DFT results

1. CaGe2O5 (P-1), +3% biaxial strain in the (010) plane, other dimensions held: PET-MAD-S 1.6 (machine-learned potential) E(ε) − E(0) 20.63 meV atom⁻¹, average in-plane stress (σxx + σyy)/2 (tensile > 0) 9.101 GPa
2. TiVGe (I4/mmm), +2.25% shear strain between [100] and [001]: MACE-MPA-0 (machine-learned potential) E(ε) − E(0) 1.864 meV atom⁻¹, σ_shear 1.741 GPa
3. orthorhombic Ag3Cu4Pt (Pmm2), +1.5% biaxial strain in the (100) plane: EAM (force field) E(ε) − E(0) 1.384 meV atom⁻¹, average in-plane stress (σxx + σyy)/2 (tensile > 0) 0.942 GPa
4. monoclinic C10H8N6 (P21/c), +3.38% shear strain between [100] and [010]: r2SCAN+D4 E(ε) − E(0) 0.260 meV atom⁻¹, σ_shear 0.245 GPa
5. monoclinic As5SY6 (C2/m), +2% biaxial strain in the (001) plane: SevenNet-0 (machine-learned potential) E(ε) − E(0) 6.681 meV atom⁻¹, average in-plane stress (σxx + σyy)/2 (tensile > 0) 2.150 GPa
6. monoclinic Ag6Ge2O7 (P21), +2% uniaxial strain along [001], other dimensions held: PET-OMAD-S (machine-learned potential) E(ε) − E(0) 1.410 meV atom⁻¹, σ (uniaxial, tension positive) 1.604 GPa
7. LaY3Hf4O14 (R-3m), -1.5% biaxial strain in the (0001) plane: PBEsol (remark: doubtful: two programs disagree under PBEsol) E(ε) − E(0) 6.945 meV atom⁻¹
8. monoclinic BaO5Ti2 (C2/m), +3.38% shear strain between [100] and [010]: SevenNet-l3i5 (machine-learned potential) E(ε) − E(0) 1.660 meV atom⁻¹, σ_shear 2.425 GPa
9. tetragonal Al2Cu4NbTi (P4/mmm), +2% biaxial strain in the (001) plane, other dimensions held: r²SCAN (remark: doubtful) E(ε) − E(0) 9.749 meV atom⁻¹
10. hexagonal AgC2Li (P-6m2), -3% biaxial strain in the (0001) plane: MACE-MPA-0 (machine-learned potential) E(ε) − E(0) 11.33 meV atom⁻¹, average in-plane stress (σxx + σyy)/2 (tensile > 0) -3.338 GPa
11. tetragonal BiCa4N2SbZn2 (P4/mmm), +3% shear strain between [001] and [110]: MACE-MPA-0 (machine-learned potential) E(ε) − E(0) 2.568 meV atom⁻¹, σ_shear 1.308 GPa
12. orthorhombic Ba2InP2 (Cmc21), +1.5% biaxial strain in the (001) plane: PBEsol E(ε) − E(0) 1.841 meV atom⁻¹, average in-plane stress (σxx + σyy)/2 (tensile > 0) 0.659 GPa
13. tetragonal AgLaO8W2 (I-4), +0.5% uniaxial strain along [110]: MACE-MPA-0 (machine-learned potential) E(ε) − E(0) 0.034 meV atom⁻¹, σ (uniaxial, tension positive) 0.156 GPa
14. 4H-Ge, +3% shear strain between [0001] and [11-20]: GFN1-xTB (tight binding) E(ε) − E(0) 1.901 meV atom⁻¹, σ_shear 0.842 GPa
15. trigonal Al5Ga3N7P (P3m1), +0.75% shear strain between [1-100] and [0001]: SevenNet-0 (machine-learned potential) E(ε) − E(0) 0.131 meV atom⁻¹, σ_shear 0.467 GPa
16. Sn4Ge5Si5 (R3m), -2% biaxial strain in the (0001) plane: vdW-DF2 E(ε) − E(0) 8.234 meV atom⁻¹, average in-plane stress (σxx + σyy)/2 (tensile > 0) -2.346 GPa
17. tetragonal BFeY (P4/nmm), +1% biaxial strain in the (001) plane: PBEsol E(ε) − E(0) 1.323 meV atom⁻¹, average in-plane stress (σxx + σyy)/2 (tensile > 0) 1.325 GPa
18. tetragonal AlAs2In3Sb2 (P-4m2), +3.6% uniaxial strain along [100], other dimensions held: BEEF-vdW E(ε) − E(0) 9.193 meV atom⁻¹, σ (uniaxial, tension positive) 2.546 GPa
19. ilmenite-type O3TiZn (R-3), +3% biaxial strain in the (0001) plane: PBEsol E(ε) − E(0) 21.94 meV atom⁻¹, average in-plane stress (σxx + σyy)/2 (tensile > 0) 11.42 GPa
20. orthorhombic Al3InP4 (Amm2), -2% biaxial strain in the (100) plane: PBEsol E(ε) − E(0) 8.742 meV atom⁻¹, average in-plane stress (σxx + σyy)/2 (tensile > 0) -3.241 GPa
21. rhombohedral AlIn6Sb7 (R3m), +0.75% uniaxial strain along [1-100]: BEEF-vdW E(ε) − E(0) 0.306 meV atom⁻¹, σ (uniaxial, tension positive) 0.371 GPa
22. tetragonal Si2W3 (P4/mbm), -2% biaxial strain in the (001) plane: HSE06 (remark: doubtful) E(ε) − E(0) 14.20 meV atom⁻¹
23. La4Bi3Te (P2/c), -0.5% biaxial strain in the (100) plane: MACE-MPA-0 (machine-learned potential) E(ε) − E(0) 0.395 meV atom⁻¹, average in-plane stress (σxx + σyy)/2 (tensile > 0) -0.351 GPa
24. beta-cristobalite O2Si (I-42d), +2.4% biaxial strain in the (100) plane, other dimensions held: r²SCAN E(ε) − E(0) 5.304 meV atom⁻¹, average in-plane stress (σxx + σyy)/2 (tensile > 0) 2.630 GPa
25. trigonal CuNi2Sc3 (P-3m1), -0.8% biaxial strain in the (0001) plane: PET-OMAD-S (machine-learned potential) E(ε) − E(0) 1.265 meV atom⁻¹, average in-plane stress (σxx + σyy)/2 (tensile > 0) -1.628 GPa
26. tetragonal PTa (I41md), +0.8% uniaxial strain along [110]: HISS+SOC E(ε) − E(0) 1.385 meV atom⁻¹, σ (uniaxial, tension positive) 3.469 GPa
27. monoclinic Ge4SeTe3 (Cm), +1.8% shear strain between [010] and [001]: PET-MAD-S 1.6 (machine-learned potential) E(ε) − E(0) 1.283 meV atom⁻¹, σ_shear 0.849 GPa
28. anti-K2NiF4-type Br2K4O, +2% uniaxial strain along [110]: vdW-DF-cx E(ε) − E(0) 0.937 meV atom⁻¹, σ (uniaxial, tension positive) 0.470 GPa
29. trigonal Bi2Zn (P-3m1), +1.8% shear strain between [1-100] and [0001]: optB88-vdW (remark: doubtful) E(ε) − E(0) -0.357 meV atom⁻¹
30. CrFe5Al2 (I4/mmm), -2.4% uniaxial strain along [001]: LDA E(ε) − E(0) 3.769 meV atom⁻¹, σ (uniaxial, tension positive) -4.963 GPa
31. monoclinic BeCuGaSe3 (Cc), -1% biaxial strain in the (001) plane: PBEsol E(ε) − E(0) 2.035 meV atom⁻¹, average in-plane stress (σxx + σyy)/2 (tensile > 0) -1.610 GPa
32. SC16 AsGa (Pa-3), +2% uniaxial strain along [110], other dimensions held: MACE-MPA-0 (machine-learned potential) E(ε) − E(0) 2.657 meV atom⁻¹, σ (uniaxial, tension positive) 1.913 GPa